TiV8Mo3 [P3m1], Mn atom occupying a vanadium lattice site (site 1 of 4), 1 in 24 | DFT (PBEsol) | substitution energy E_sub: -0.6 eV